Simulation summary

When EuRuO4 (space group Pbcn) is calculated with HSE, the computed band gap is 2.52 eV.
When Ti3CSe (space group No. 63) is calculated with r²SCAN, the colour CIELAB (L*) is 76, the colour CIELAB (a*) is 3, the colour CIELAB (b*) is 6 and the colour CIELAB (C*) is 7.
We ran r²SCAN on Au4Y3Ge4 (space group No. 71) and found that its electrons per atom (filled shells, Y 4d) is 2.1, its band centre from the Fermi level (filled shells, Y 4d) is -2.93 eV, its electrons per atom (filled shells, Au 5d) is 9.6, its band centre from the Fermi level (filled shells, Au 5d) is -5.42 eV, its electrons per atom (filled shells, Ge 4s) is 1.4 and its band centre from the Fermi level (filled shells, Ge 4s) is -9.22 eV.
When TlGeS2 (space group No. 62) is calculated with r2SCAN+rVV10, the mean Bader basin volume (Tl) is 29.7 Å³, the mean Bader basin volume (Ge) is 15.9 Å³ and the mean Bader basin volume (S) is 28.0 Å³.